Simulation summary

| crystal | space group | method | % change in a per 1% change in cell volume | percent change in lattice parameter c per 1% change in volume |
|---|---|---|---|---|
| Zr3O | P6322 | DFT (r2SCAN) | 0.34 | 0.33 |
| YZnGa | P63/mmc | DFT (r2SCAN) | 0.22 | 0.55 |